Computed values

oxidation of SiH(SiH3)2-H at its Si-H bond by H2O2 with added HF in aqueous solution (cluster model of Si), 3 further explicit waters, etchant at 1 mol/L, its parts already together, one-step oxidation by r2SCAN-D4/SMD//B3LYP-D4 (remark: this method missed its lab check) => free energy barrier from the separated reactants at 25 °C for forming Si–O and H–O bonds and breaking Si–H and O–O bonds with transfer of 4 H 103.6 kJ mol⁻¹
the aqueous cleavage of the Sc-O bond of ScF2(H2O)-OSc(OH)2(H2O) (a cluster model of Sc2O3) by OH⁻, 3 further explicit waters, etchant at 1 mol/L, hydrolysis by ωB97M-V/C-PCM//B3LYP-D4 (remark: this method missed its lab check; includes the metal's uptake of water; the metal may hold too few waters; forms with a further bridge, which can be much lower, were left out) => Gibbs energy of the transition state relative to the separated reactants (Sc-O breaking and H transfer, 25 °C) -109.5 kJ mol⁻¹, ΔG_PC relative to isolated reactants (T = 25 °C) -125.5 kJ mol⁻¹
H2O2/H3O⁺ oxidation of the Si-Si bond in the silicon cluster model SiH2(SiH3)-SiH3, in water, 3 further explicit waters, etchant at 1 mol/L, its parts already together, one-step oxidation by r2SCAN-D4/SMD//B3LYP-D4 (remark: this method missed its lab check) => Gibbs energy of the transition state relative to the separated reactants (2 Si-O bonds form, Si-Si breaks, O-O breaks and 2 H transfers, 25 °C) 95.9 kJ mol⁻¹
Ge–H bond oxidation in GeH(GeH3)2-H (germanium cluster model) by aqueous Cl2, 3 further explicit waters, etchant at 1 mol/L, one-step oxidation by PBE0-D3(BJ)/SMD//B3LYP-D4 (remark: this method missed its lab check; no saddle was found, so a constrained structure stands in for it) => Gibbs energy of the transition state relative to the separated reactants (Ge-Cl forms, H-O forms, Ge-H breaks, Cl-Cl breaks and H transfer, 25 °C) 24.2 kJ/mol
the aqueous cleavage of the Mo-O bond of MoO2(OH)-OMoO2OH (a cluster model of MoO3) by acid hydrolysis with H3O⁺, no further explicit waters, etchant at 1 mol/L, hydrolysis by LC-ωPBE-D3(BJ)/SMD//B3LYP-D4 (remark: this method missed its lab check; in ωB97M-V/SMD it lies below a neighboring minimum, so is no barrier from that side; includes the metal's uptake of water; the metal may hold too few waters; with so few waters the separated reactants lie too high, so the etchant seems too reactive; forms with a further bridge, which can be much lower, were left out) => ΔG_TS relative to the free reactants for Mo–O bond scission at 25 °C 39.4 kJ mol⁻¹
the aqueous oxidation of the Ge-H bond of GeH2(SiH3)-H (a cluster model of SiGe) by H2O2 with NH3, 3 further explicit waters, etchant at 1 mol/L, its parts already together, one-step oxidation by ωB97M-V/C-PCM//B3LYP-D4 (remark: this method missed its lab check; probably too high, as this functional overestimates saddles with a long O-O bond) => Gibbs energy of the transition state relative to the separated reactants (Ge-O forms, H-O forms, Ge-H breaks, O-O breaks and H transfer, 25 °C) 170.5 kJ mol⁻¹
aqueous oxidation of the Ge-Ge bond of GeH3-GeH3 (a cluster model of germanium) by H2O2, 3 further explicit waters, etchant at 1 mol/L, one-step oxidation by r2SCAN-D4/SMD//B3LYP-D4 (remark: this method missed its lab check) => ΔG_TS relative to separated reactants, 2 Ge-O bond formations, Ge-Ge scission and O-O scission, 25 °C 136.0 kJ mol⁻¹
the aqueous cleavage of the Ta-N bond of TaO(OH)2-NHTaO(OH)2 (a cluster model of the oxidised surface of a nitride of Ta) by water, 3 further explicit waters, in pure water, hydrolysis by PBE0-D3(BJ)/SMD//B3LYP-D4 (remark: this method missed its lab check; includes the metal's uptake of water; the metal may hold too few waters; forms with a further bridge, which can be much lower, were left out) => ΔG_TS relative to the free reactants for Ta–N bond scission at 25 °C -56.7 kJ mol⁻¹, ΔG_PC relative to isolated reactants (T = 25 °C) -144.2 kJ mol⁻¹
OH⁻-mediated W–O bond scission in the WO3 model cluster WO2(OH)-OWO2OH in water, 3 further explicit waters, etchant at 1 mol/L, hydrolysis by ωB97M-V/C-PCM//B3LYP-D4 (remark: this method missed its lab check; the vibrations don't confirm a saddle; includes the metal's uptake of water; the metal may hold too few waters; forms with a further bridge, which can be much lower, were left out) => ΔG_TS relative to the free reactants for W–O bond scission at 25 °C -132.0 kJ mol⁻¹
wet-chemical oxidation of the Ge-Ge bond in the germanium model cluster Ge(GeH3)3-GeH3 by aqueous H2O2 containing NH3, 3 further explicit waters, etchant at 1 mol/L, its parts already together, one-step oxidation by ωB97M-V/SMD//B3LYP-D4 (remark: this method missed its lab check; probably too high, as this functional overestimates saddles with a long O-O bond) => G_TS − G_reactants (separated reactants) for making 2 Ge-O bonds, breaking Ge-Ge and O-O and transferring H, at 25 °C 140.1 kJ mol⁻¹